Computed values

- CsCaMnCl6 (100) (C2, #5), t_film = 3.5 Å: PBEsol+SOC (remark: doubtful: it includes the strain energy of another functional's geometry) surface formation energy 0.15 J m⁻²
- In2Al3P4Sb (11-20) (R3m, #160), t_film = 6.1 Å: r²SCAN surface formation energy 0.79 J m⁻²
- HfTiSi4 (100) (Pmma, #51), t_film = 9.0 Å: r²SCAN surface formation energy 1.61 J m⁻²
- UPS (100) (P4/nmm, #129), t_film = 7.4 Å: PBEsol surface formation energy 1.42 J m⁻²